Simulation summary

GGA-PBEsol run on Ti-Nb-Co compound TiNbCo4 in F-43m finished: average DOS within approximately ±0.4 eV of the Fermi level = 1.447 states/eV per atom, near-EF spin polarization = -6.01 %, largest atomic spin magnetic moment = 0.258 Bohr magnetons
DFT-LDA run on Si2CGe in P3m1 finished: average DOS within approximately ±0.4 eV of the Fermi level = 0.205 states/eV per atom
AM05 run on cubic titanium carbide, N incorporated on the C sublattice (NC), on 1 of 16 sublattice sites finished: average DOS within approximately ±0.4 eV of the Fermi level = 0.172 states/eV per atom
DFT-LDA run on MgAu2PbSn2 in R3m, In substituting for Pb, 1 in 4 finished: average DOS within approximately ±0.4 eV of the Fermi level = 0.377 states/eV per atom
r2SCAN meta-GGA run on silver tin lead oxide (Ag5SnPbO6) in P312, neutral Pb interstitial (Pb_i), 26-atom simulation cell finished: average DOS within approximately ±0.4 eV of the Fermi level = 0.117 states/eV per atom
revTPSS run on HfTi2CN2 in P3m1 finished: average DOS within approximately ±0.4 eV of the Fermi level = 0.349 states/eV per atom
optB88-vdW run on tantalum niobium carbide (Ta2Nb4C3) in Cm, neutral Ta vacancy defect (VTa) (site 2 of 2), 27-atom simulation cell finished: average DOS within approximately ±0.4 eV of the Fermi level = 0.507 states/eV per atom
GGA-PBEsol run on Fe-Co-Pt-Ni compound FeCo3PtNi3 in P-4m2, Mn incorporated on the Co sublattice (MnCo) (next to 4 Co, 4 Ni and 4 Pt), on 1 of 12 sublattice sites finished: average DOS within approximately ±0.4 eV of the Fermi level = 1.123 states/eV per atom, near-EF spin polarization = -48.00 %, cell spin magnetic moment = 40.82 Bohr magnetons, largest atomic spin magnetic moment = 2.994 Bohr magnetons
DFT-LDA run on MoRu3 in P63/mmc, V substituting for Mo, 16.7% V finished: average DOS within approximately ±0.4 eV of the Fermi level = 1.000 states/eV per atom
GGA-PBEsol run on hafnium titanium nitride (HfTi4N5) in R-3m, C incorporated on the N sublattice (CN) (site 3 of 3), 20% C-doped finished: average DOS within approximately ±0.4 eV of the Fermi level = 0.362 states/eV per atom
r2SCAN meta-GGA run on ReMoO6 in P4mm finished: average DOS within approximately ±0.4 eV of the Fermi level = 0.173 states/eV per atom
GGA-PBEsol run on hafnium zirconium titanium nitride (HfZrTiN3) in Imm2, C incorporated on the N sublattice (CN) (site 1 of 3), 16.7% C-doped finished: average DOS within approximately ±0.4 eV of the Fermi level = 0.330 states/eV per atom
RPBE run on Li-Cd compound LiCd in P-6m2, Ga incorporated on the Cd sublattice (GaCd), on 1 of 18 sublattice sites finished: average DOS within approximately ±0.4 eV of the Fermi level = 0.383 states/eV per atom
r2SCAN meta-GGA run on Ru2Cl3Br3 in Amm2 (remark: doubtful) finished: average DOS within approximately ±0.4 eV of the Fermi level = 0.577 states/eV per atom
GGA-PBE run on Hg2STe in R3m finished: average DOS within approximately ±0.4 eV of the Fermi level = 0.091 states/eV per atom
GGA-PBEsol run on hexagonal close-packed zirconium finished: average DOS within approximately ±0.4 eV of the Fermi level = 1.183 states/eV per atom
DFT-LDA run on double perovskite OsLiBa2O6, W incorporated on the Os sublattice (WOs), on 1 of 4 sublattice sites (remark: doubtful) finished: average DOS within approximately ±0.4 eV of the Fermi level = 0.237 states/eV per atom
GGA-PBEsol run on iridium platinum palladium silicide (IrPtPd2Si4) in Pm finished: average DOS within approximately ±0.4 eV of the Fermi level = 0.232 states/eV per atom, VRH shear modulus G = 83.27 GPa, Hill Young's modulus EH = 218.5 GPa, Poisson's ratio (Hill) = 0.312
DFT-LDA run on niobium tungsten tin sulfide (NbW2SnS8) in P-6m2 finished: average DOS within approximately ±0.4 eV of the Fermi level = 0.257 states/eV per atom
GGA-PBE run on La-In-Pb compound La3In8Pb in Pmmm, Cd incorporated on the In sublattice (CdIn) (site 3 of 5), 12.5% Cd-doped (remark: doubtful) finished: average DOS within approximately ±0.4 eV of the Fermi level = 0.485 states/eV per atom
GGA-PBE run on hafnium vanadium carbide (Hf2VC3) in P2/m, Sc incorporated on the Hf sublattice (Sc_Hf) (site 2 of 3), 12.5% Sc-doped finished: average DOS within approximately ±0.4 eV of the Fermi level = 0.326 states/eV per atom
GFN1-xTB (tight binding) run on Zr3TiSSe7 in P3m1, As incorporated on the Se sublattice (AsSe) (site 5 of 7), on 1 of 21 sublattice sites finished: average DOS within approximately ±0.4 eV of the Fermi level = 0.699 states/eV per atom
GGA-PBE run on WTaS3Se in P3m1, Nb incorporated on the Ta sublattice (NbTa), 11.1% Nb-doped (remark: doubtful: the cells may differ in a second way, such as a distortion that only some of them made, so their differences needn't come from the stated change) finished: average DOS within approximately ±0.4 eV of the Fermi level = 0.321 states/eV per atom
GFN1-xTB (tight binding) run on NbW3Se8 in Pmm2, neutral Se vacancy (site 4 of 4), 24-atom cell finished: average DOS within approximately ±0.4 eV of the Fermi level = 0.268 states/eV per atom